Formula; Symmetry; Case; Method; Remark; Result
bare (0001) β-Si3N4; -; "C atom (in C2H5; bonded to 2 H and C, and to Si of the surface; one of 3 alike) of reacted AlEt3 (split into Al (on N) and 3 × C2H5 (on Si)), coverage 0.67 per nm²"; r2SCAN+rVV10; "the surface is metastable, as it has a lower form; other products may be lower"; "internuclear distance of the carbon-hydrogen bond 1.10 Å; d_C-C 1.53 Å; C(adsorbate)-Si(surface) bond distance 1.88 Å; height along the surface normal, measured from the adsorbate-free slab's topmost heavy atom 1.5 Å"
bare RuAl(110); -; ordered monolayer of the thiol C11H25NS (R-SH → RS* + ½ H2, R = 11-aminoundecyl); r2SCAN+rVV10 on rev-vdW-DF2 geometries; "this kind of calculation missed its lab check; r2SCAN+rVV10's magnetism here may be an artefact"; packing density with the lowest energy per molecule among 3.19, 3.99 and 5.32 3.99 molecules/nm²
W2C; P-31m; Sb migration by the interstitial mechanism; r²SCAN; -; "antimony Bader net charge in the minimum-energy state 0.18 e; local magnetic moment on Sb in the most stable configuration 0 μB; ground-state relaxation volume 21.1 Å3; d_min(Sb-C) in the lowest-energy configuration 2.40 Å; d_min(Sb-W) in the lowest-energy configuration 2.58 Å"
SiO2 on the polar faces of 4H-SiC; -; "Si atom (bonded to 3 C at 2.13 to 2.18 Å and 3 Si at 2.49 to 2.56 Å; 1.2 Å from the defect's centre; 3.4 Å into the 4H-SiC from the interface at the Si face (0001) of 4H-SiC) at a C vacancy (charge -2; 3.8 Å into the 4H-SiC from the interface at the Si face (0001) of 4H-SiC) in a stack"; r2SCAN ΔSCF on HSE06 geometries; "atoms' shifts narrowly missed their lab check; one small model of the interface; the frozen core made Si's shifts 12% too large in test molecules"; shift in the silicon 2p core-electron binding energy from its mean inside the pristine 4H-SiC -1.37 eV
cubic Nb; Im-3m; in shear on (112) along [11-1], other stresses relaxed; GGA-PBEsol; -; "true (Cauchy) shear stress when sheared by 1.4% 0.53 GPa; true (Cauchy) shear stress when sheared by 3.5% 1.28 GPa; true (Cauchy) shear stress when sheared by 7% 2.12 GPa; true (Cauchy) shear stress when sheared by 10.5% 3.76 GPa; true (Cauchy) shear stress when sheared by 14% 5.64 GPa; true (Cauchy) shear stress when sheared by 17.5% 7.49 GPa"
otherwise clean InAs(110); -; "reaction Ga(CH3)2* → GaCH3* + CH3* (decomposition of an adsorbed fragment; the group's CH3 moves to a surface In atom that is bonded to its site, and its Ga atom bonds to a surface As atom that is two bonds from its site) at two bonded surface atoms (In-CH3 and As-Ga(CH3)2), 1.57 nm² cell"; r2SCAN+rVV10; not checked against measurements; "energy of reaction 0.57 eV; reaction energy to the product, at the best site found 0.24 eV"
monoclinic ZrO2; -; Ge_Zr-Ti_Zr, charge +1, spin 1/2, about C1 symmetry, nucleus: O with 1 Ti at 2.02 Å, 2 Zr at 2.23 to 2.35 Å and 1 O at 2.30 Å, with the most spin; HSE; a lower, rearranged state exists; N_p↑ − N_p↓ in the atom's PAW sphere 0.600 electrons
w-AlN; -; Zr_Al-Zr_Al, charge +1, spin 1/2, about Cs symmetry, nucleus: Zr with 4 N at 2.04 to 2.09 Å, part of the defect and with the most spin, mean of 2 alike; DD-PBE0 on HSE06 geometries; -; net unpaired spin inside the atomic Voronoi polyhedron 0.298 electrons
CH2CNH adsorbate on Pt(111); -; -; optB88-vdW//rev-vdW-DF2; the same calculation in rev-vdW-DF2 missed its lab check on binding energies; "ΔG_ads (harmonic approximation, 200 °C, 10 Pa) -0.45 eV; ΔG_ads (harmonic approximation, 300 °C, 10 Pa) -0.16 eV; ΔG_ads (harmonic approximation, 400 °C, 10 Pa) 0.13 eV"
sinoite (Si2N2O); -; point defect P_Si, net spin 0 μB at charge -1 and 1 μB at charge -2; DD-r2SCAN; "it has rearranged away from the named sites; one charge is never the lowest (negative U); such values missed their lab check"; E(q = -1, R_eq of q = -2) − E(q = -1, R_eq of q = -1) 2.63 eV
Na2Si2O5 in non-crystalline form; -; reaction Na-O + HF → Na-F + H-O of one molecule with one Na-O bond, lowest found in a search over such bonds; r2SCAN on r2SCAN+rVV10 geometries; "the same calculation in r2SCAN+rVV10 missed its lab check on reaction energies; a learned potential made the glass; the search is unsure in glasses with a metal"; energy change on reaction, starting from the free gas and the gas-free glass (negative when favoured) -1.91 eV
reaction Ti(CH3CH(CH2)O)* → Ti* + CH3CH(CH2)O* on C54-TiSi2(131); -; -; non-spin-polarized r2SCAN+rVV10//rev-vdW-DF2 in VASP; "the same calculation in rev-vdW-DF2 missed its lab check; these minima needn't be the lowest"; "forward reaction barrier relative to the local minimum directly before the TS 0.509 eV; reverse barrier from the local minimum just after the transition state 0.416 eV"